indium bismuthide (space group Pmmn, #59), (0 1 0) surface, film thickness 8.5 Å
functional: LDA
remark: doubtful: it includes the strain energy of another functional's geometry
E_surf: 0.60 J m-2